Q: What does SCAN give for trigonal Bi3Y2LuO9 (P31m, trigonal) (remark: doubtful: it includes the strain energy of another functional's geometry)?
A: The alloy formation enthalpy from the P3m1 parent compounds BiYO3 and BiLuO3 is 0.860 meV/atom.